Simulation summary

At the r2SCAN + T-matrix and Boltzmann transport level, a Be$_\text{Si}$ center in 4H-silicon carbide [P6$_3$mc, No. 186] (4H, hex. Si site, net charge -2, 1E+20 defects/cc, excl. free-carrier scattering, orientation avg.) (remark: this method missed its lab check on dopants that give free carriers; the defect's scattering is probably a little low; the change in the bonds probably reaches beyond the atoms calculated) shows a lattice thermal conductivity at 200 K of 666 W/(m K), a lattice thermal conductivity at 400 K of 225 W/(m K) and a lattice thermal conductivity at 600 K of 137 W/(m K).
At the HSE06 (partly with r2SCAN force constants) + T-matrix and Boltzmann transport level, O on P's site in zinc-blende InP [F-43m] (neutral, 1 unpaired electron, 1e20 defects/cm³) (remark: the same calculation in r2SCAN missed its lab check; leaves out scattering by the defect's spin or reorientation) shows a lattice thermal conductivity at 200 K of 69.7 W/(m K), a lattice thermal conductivity at 400 K of 35.4 W/(m K) and a lattice thermal conductivity at 600 K of 22.7 W/(m K).
According to HSE06 (partly with r2SCAN force constants) + T-matrix and Boltzmann transport, a N$_\text{Si}$ center in silicon (Si) (q = +1, defect density 1×10²⁰ cm⁻³, without phonon-carrier scattering) (remark: the same calculation in r2SCAN missed its lab check on dopants that give free carriers) has a lattice thermal conductivity at 200 K of 217 W/(m K), a lattice thermal conductivity at 400 K of 93.8 W/(m K) and a lattice thermal conductivity at 600 K of 61.1 W/(m K).
At the HSE06 (partly with r2SCAN force constants) + T-matrix and Boltzmann transport level, a Li$_\text{i}$ center in corundum-type gallium oxide (direction-averaged, q = +1, n$_{def}$ = 1e20 cm⁻³, carrier-phonon scattering not included) (remark: the same calculation in r2SCAN missed its lab check on dopants that give free carriers; the defect's scattering is probably a little low) shows a lattice thermal conductivity at 200 K of 22.5 W/(m K), a lattice thermal conductivity at 400 K of 10.1 W/(m K) and a lattice thermal conductivity at 600 K of 6.71 W/(m K).
According to PBEsol (partly with r2SCAN force constants) + T-matrix and Boltzmann transport, Al on C's site in C [Fd-3m] (charge -1, no free-carrier scattering, 1e20 defects/cm³) (remark: the same calculation in r2SCAN missed its lab check on dopants that give free carriers) has a lattice thermal conductivity at 200 K of 1640 W/(m K), a lattice thermal conductivity at 400 K of 590 W/(m K) and a lattice thermal conductivity at 600 K of 460 W/(m K).
At the r2SCAN + T-matrix and Boltzmann transport level, a Ge$_\text{Ga}$ center in rhombohedral indium gallium zinc oxide (ZnInGaO$_4$) [R3m, No. 160] (orientationally averaged, ordered configuration, 1×10²⁰ cm⁻³ defects in the +1 charge state, without scattering by free carriers) (remark: this method missed its lab check on dopants that give free carriers; the defect's scattering is probably a little low; the real, disordered material conducts heat much less well) shows a lattice thermal conductivity at 200 K of 42.2 W/(m K), a lattice thermal conductivity at 400 K of 17.0 W/(m K) and a lattice thermal conductivity at 600 K of 10.7 W/(m K).
According to HSE06 (partly with r2SCAN force constants) + T-matrix and Boltzmann transport, a C$_\text{B}$ center in c-boron phosphide (q = +1, defect density 1×10²⁰ cm⁻³, without phonon-carrier scattering) (remark: the same calculation in r2SCAN missed its lab check on dopants that give free carriers) has a lattice thermal conductivity at 200 K of 940 W/(m K), a lattice thermal conductivity at 400 K of 338 W/(m K) and a lattice thermal conductivity at 600 K of 205 W/(m K).
At the PBEsol (partly with r2SCAN force constants) + T-matrix and Boltzmann transport level, an In$_\text{Al}$ center in sapphire (alumina) (defect charge q = 0, n$_{def}$ = 1 × 10^20 cm^-3, orientation-averaged) (remark: the same calculation in r2SCAN missed its lab check) shows a lattice thermal conductivity at 200 K of 43.7 W/(m K), a lattice thermal conductivity at 400 K of 20.3 W/(m K) and a lattice thermal conductivity at 600 K of 13.8 W/(m K).
At the PBEsol (partly with r2SCAN force constants) + T-matrix and Boltzmann transport level, a F$_\text{N}$ center in c-boron nitride (charge state 0, 1×10²⁰ defects per cm³) (remark: the same calculation in r2SCAN missed its lab check; from a small supercell, whose images affect the defect strongly; rough, as a distortion around the defect is nearly unstable) shows a lattice thermal conductivity at 200 K of 597 W/(m K), a lattice thermal conductivity at 400 K of 330 W/(m K) and a lattice thermal conductivity at 600 K of 270 W/(m K).
According to r2SCAN + T-matrix and Boltzmann transport, Cl on P's site in zinc-blende GaP [F-43m] (charge +2, no free-carrier scattering, 1e20 defects/cm³) (remark: this method missed its lab check on dopants that give free carriers; the defect's scattering is probably a little low) has a lattice thermal conductivity at 200 K of 52.2 W/(m K), a lattice thermal conductivity at 400 K of 28.9 W/(m K) and a lattice thermal conductivity at 600 K of 20.7 W/(m K).
At the PBEsol (partly with r2SCAN force constants) + T-matrix and Boltzmann transport level, a H$_\text{As}$ center in gallium arsenide (GaAs) (defect charge +2, H in a relaxed off-site position, scattering by free carriers excluded, 1e20 defects per cm³) (remark: the same calculation in r2SCAN missed its lab check on dopants that give free carriers; the defect's scattering is probably a little low; rough, as an atom is too loosely held to be harmonic) shows a lattice thermal conductivity at 200 K of 13.8 W/(m K), a lattice thermal conductivity at 400 K of 8.95 W/(m K) and a lattice thermal conductivity at 600 K of 6.76 W/(m K).
At the HSE06 (partly with r2SCAN force constants) + T-matrix and Boltzmann transport level, a N$_\text{O}$ center in zinc oxide (ZnO) (direction-averaged, q = -1, n$_{def}$ = 1e20 cm⁻³, carrier-phonon scattering not included) (remark: the same calculation in r2SCAN missed its lab check on dopants that give free carriers; the defect's scattering is probably a little low) shows a lattice thermal conductivity at 200 K of 86.0 W/(m K), a lattice thermal conductivity at 400 K of 35.5 W/(m K) and a lattice thermal conductivity at 600 K of 21.3 W/(m K).
At the PBEsol (partly with r2SCAN force constants) + T-matrix and Boltzmann transport level, a Zn$_\text{i}$ center in gallium nitride (GaN) (direction-averaged, q = +2, n$_{def}$ = 1e20 cm⁻³, carrier-phonon scattering not included) (remark: the same calculation in r2SCAN missed its lab check on dopants that give free carriers; the defect's scattering is probably a little low) shows a lattice thermal conductivity at 200 K of 139 W/(m K), a lattice thermal conductivity at 400 K of 73.7 W/(m K) and a lattice thermal conductivity at 600 K of 53.2 W/(m K).
According to HSE06 (partly with r2SCAN force constants) + T-matrix and Boltzmann transport, a Cd$_\text{Al}$ center in aluminum nitride (AlN) (direction-averaged, q = -1, n$_{def}$ = 1e20 cm⁻³, carrier-phonon scattering not included) (remark: the same calculation in r2SCAN missed its lab check on dopants that give free carriers; the defect's scattering is probably a little low; from a small supercell, whose images affect the defect strongly) has a lattice thermal conductivity at 200 K of 177 W/(m K), a lattice thermal conductivity at 400 K of 106 W/(m K) and a lattice thermal conductivity at 600 K of 76.5 W/(m K).
At the r2SCAN + T-matrix and Boltzmann transport level, a Ge$_\text{Be}$ center in wurtzite beryllium oxide [P6$_3$mc, No. 186] (direction-averaged, q = +2, n$_{def}$ = 1e20 cm⁻³, carrier-phonon scattering not included) (remark: this method missed its lab check on dopants that give free carriers; the defect's scattering is probably a little low) shows a lattice thermal conductivity at 200 K of 191 W/(m K), a lattice thermal conductivity at 400 K of 122 W/(m K) and a lattice thermal conductivity at 600 K of 88.8 W/(m K).
According to HSE06 (partly with r2SCAN force constants) + T-matrix and Boltzmann transport, Ti on Al's site in zinc-blende AlP [F-43m] (charge +1, no free-carrier scattering, 1e20 defects/cm³) (remark: the same calculation in r2SCAN missed its lab check on dopants that give free carriers; the defect's scattering is probably a little low) has a lattice thermal conductivity at 200 K of 86.4 W/(m K), a lattice thermal conductivity at 400 K of 46.4 W/(m K) and a lattice thermal conductivity at 600 K of 32.2 W/(m K).
According to HSE06 (partly with r2SCAN force constants) + T-matrix and Boltzmann transport, H on N's site in wurtzite InN [P63mc] (charge +2, no free-carrier scattering, 1e20 defects/cm³, averaged over directions) (remark: the same calculation in r2SCAN missed its lab check on dopants that give free carriers; the defect's scattering is probably a little low; rough, as an atom is too loosely held to be harmonic) has a lattice thermal conductivity at 200 K of 57.0 W/(m K), a lattice thermal conductivity at 400 K of 35.0 W/(m K) and a lattice thermal conductivity at 600 K of 26.0 W/(m K).
At the PBEsol (partly with r2SCAN force constants) + T-matrix and Boltzmann transport level, a Sb$_\text{Sn}$ center in rutile tin dioxide (direction-averaged, q = +1, n$_{def}$ = 1e20 cm⁻³, carrier-phonon scattering not included) (remark: the same calculation in r2SCAN missed its lab check on dopants that give free carriers; the defect's scattering is probably a little low) shows a lattice thermal conductivity at 200 K of 60.6 W/(m K), a lattice thermal conductivity at 400 K of 26.2 W/(m K) and a lattice thermal conductivity at 600 K of 16.5 W/(m K).
According to PBEsol (partly with r2SCAN force constants) + T-matrix and Boltzmann transport, an In$_\text{Ge}$ center in zincblende Ge$_{0.5}$Si$_{0.5}$ (ordered cell, defect charge -1, defect density 1e20 cm⁻³, scattering by free carriers not included) (remark: the same calculation in r2SCAN missed its lab check on dopants that give free carriers; the real, disordered material conducts heat much less well) has a lattice thermal conductivity at 200 K of 81.0 W/(m K), a lattice thermal conductivity at 400 K of 43.5 W/(m K) and a lattice thermal conductivity at 600 K of 30.7 W/(m K).
At the HSE06 (partly with r2SCAN force constants) + T-matrix and Boltzmann transport level, a H$_\text{i}$ center in monoclinic zirconia (direction-averaged, q = +1, n$_{def}$ = 1e20 cm⁻³, carrier-phonon scattering not included) (remark: the same calculation in r2SCAN missed its lab check on dopants that give free carriers; the defect's scattering is probably a little low; the host's anharmonic force constants fit less well than usual) shows a lattice thermal conductivity at 200 K of 17.4 W/(m K), a lattice thermal conductivity at 400 K of 8.01 W/(m K) and a lattice thermal conductivity at 600 K of 5.52 W/(m K).
At the PBEsol (partly with r2SCAN force constants) + T-matrix and Boltzmann transport level, a Pt$_\text{Mg}$ center in magnesium oxide (MgO) (q = +2, defect density 1×10²⁰ cm⁻³, without phonon-carrier scattering) (remark: the same calculation in r2SCAN missed its lab check on dopants that give free carriers; the defect's scattering is probably a little low) shows a lattice thermal conductivity at 200 K of 46.7 W/(m K), a lattice thermal conductivity at 400 K of 28.2 W/(m K) and a lattice thermal conductivity at 600 K of 19.3 W/(m K).